Computed values

Q: What does r2SCAN+U give for alpha-chromium oxyhydroxide (space group R3m, no. 160)?
A: The elastic shear modulus is 53 GPa and the Young's modulus of elasticity is 140 GPa.

Task: estimate the r2SCAN result for Mn3BC (space group Cmcm, no. 63).
Answer: net magnetization 1.47 Bohr magnetons per atom

Task: estimate the r2SCAN result for SrIrPtSnSi (space group P4/nmm).
Answer: bulk elastic modulus 127 GPa

Task: estimate the PBEsol result for CoCaSi (space group P4/nmm, no. 129).
Answer: atomic volume 18.0 Å³/atom

Task: estimate the r2SCAN+rVV10 result for SrRbCl3 (space group Pnma, no. 62).
Answer: calculated electronic band gap 6.04 eV

Task: estimate the PET-OMat, quasi-harmonic to first order (on a structure that the potential relaxed and DFT didn't) result for Mn2CuKO6 (space group Cmcm, no. 63).
Answer: mean linear thermal expansivity at 300 K calculated with a machine-learned force field (MLFF) 16.9 10⁻⁶/K, average Grüneisen parameter at 300 K from a machine-learning potential 1.02, αa(300 K) from a machine-learned interatomic potential 8.1 10⁻⁶/K, coefficient of thermal expansion in the b direction at 300 K calculated with a machine learning interatomic potential 4.0 10⁻⁶/K and αc (300 K, MLIP) 38.6 10⁻⁶/K

Q: What does r2SCAN give for PbCdEu (space group P6_3mc, no. 186)?
A: The density is 8.99 g/cm³, the energy above the lowest-energy combination of other phases is -75 meV/atom, the cohesive energy (E_coh) is 2.59 eV per atom and the total DOS at the Fermi energy is 0.13 per eV per atom.

Q: What does r2SCAN give for CuTcKH9 (space group P-6m2, no. 187)?
A: The density is 3.16 g/cm³ and the cohesive energy (E_coh) is 2.75 eV per atom.

Task: estimate the r2SCAN result for AgP4Br (space group P21).
Answer: net magnetization 0.00 Bohr magnetons per atom

Task: estimate the derived from r2SCAN and from the RPA on formation and cohesion (on PBE's orbitals) result for ε-titanium hydride (space group I4/mmm, no. 139).
Answer: RPA correction to the formation energy 0.09 eV per atom

Measurements on Ta2N (P63/mmc) find a Young's modulus of 350 GPa (as-sputtered, less dense than annealed film, on sapphire, nanoindentation).
Q: What does r2SCAN give for Ta2N (space group P-3m1)?
A: The elastic shear modulus is 120 GPa and the Young's modulus of elasticity is 316 GPa.

Q: What does r2SCAN+U give for V3Li5O8 (space group P2/m, no. 10)?
A: The maximum local magnetic moment is 1.40 μB, the magnetization is 0.00 T and the energy change from FM to the most stable non-FM ordering is -12 meV per magnetic atom.

Q: What does r2SCAN give for ZnCu2O3 (space group F222, no. 22)?
A: The calculated smallest direct band-gap energy Eg,dir is 1.09 eV.

Task: estimate the r2SCAN result for Be2MgN2 (space group P-3m1, no. 164).
Answer: density 3.09 g/cm³, energy above the lowest-energy combination of other phases -93 meV/atom and cohesive energy (E_coh) 4.99 eV per atom

Q: What does r2SCAN give for MnBO3 (space group R-3, no. 148)?
A: The density is 4.20 g/cm³, the energy above the lowest-energy combination of other phases is 11 meV/atom and the cohesive energy (E_coh) is 5.90 eV per atom.

Q: What does PBE give for Cs2TlCuF6 (space group Fm-3m)?
A: The heat of formation is -2.11 eV per atom.

Task: estimate the HSE06 result for Sr3MgPbSn (space group Pmc21).
Answer: atomic volume 34.4 Å³/atom

Task: estimate the r2SCAN+rVV10 result for TlNaS (space group P2_1/m, no. 11).
Answer: heat of formation -0.83 eV per atom

In experiments on Ag3SI (α, Im-3m), the optical gap is 1.47 eV (298 K, quenched, photoacoustic spectroscopy).
Q: What does HSE06 give for Ag3SI (silver sulfide iodide) (space group R3, no. 146)?
A: The calculated smallest direct band-gap energy Eg,dir is 2.00 eV.

Q: What does r2SCAN+rVV10 give for PaOF3 (space group Cmcm, no. 63)?
A: The atomic volume is 14.9 Å³/atom.

Task: estimate the PBEsol+DMFT at 600 K with a fixed double counting result for NaCu3Co4O12 (space group Im-3) (double counting: fixed, kelvin: 600).
Answer: spectral weight on magnetic ions normalised to the total at the poorer edge of the DMFT energy gap, assigned 0 if there is no gap or a broad band sets it 0.0 %

Q: What does HSEsol give for Cs2GeI2Br4 (space group P4/mmm, no. 123)?
A: The calculated Eg (with SOC) is 0.59 eV and the energy above the lowest-energy combination of other phases is 20 meV/atom.

Q: What does r2SCAN+rVV10 give for KAs2Te (space group Pnma, no. 62) (no spin)?
A: The calculated electronic band gap is 0.92 eV.

Q: What does r2SCAN+rVV10 give for Y(OH)F2·H2O (space group Pnma)?
A: The calculated electronic band gap is 6.63 eV.

Q: What does r2SCAN give for AlNi3NaO5 (space group P2/m, no. 10)?
A: The density is 5.48 g/cm³, the energy above the lowest-energy combination of other phases is 48 meV/atom and the cohesive energy (E_coh) is 5.06 eV per atom.

Q: What does r2SCAN+rVV10 give for SbOF (antimony(III) oxyfluoride) (space group P2_1/m, no. 11)?
A: The heat of formation is -1.91 eV per atom.

Q: What does r2SCAN give for Os3Th7 (space group P6_3mc, no. 186)?
A: The atomic volume is 27.6 Å³/atom.

Task: estimate the r2SCAN result for LaTe2 (lanthanum ditelluride) (space group P4/nmm, no. 129).
Answer: heat of formation -1.62 eV per atom

Q: What does r2SCAN give for IrLuSi (space group Pnma, no. 62)?
A: The density is 12.87 g/cm³, the energy above the lowest-energy combination of other phases is -86 meV/atom, the cohesive energy (E_coh) is 6.56 eV per atom and the total DOS at the Fermi energy is 0.28 per eV per atom.

Q: What does r2SCAN+D4 give for PNH3F (space group P2_1/c, no. 14)?
A: The atomic volume is 10.8 Å³/atom.

Q: What does r2SCAN give for VPbRbO4 (space group P2_1/m, no. 11)?
A: The heat of formation is -2.18 eV per atom.

Task: estimate the r2SCAN result for WPaCr2O8 (space group P2, no. 3).
Answer: heat of formation -2.71 eV per atom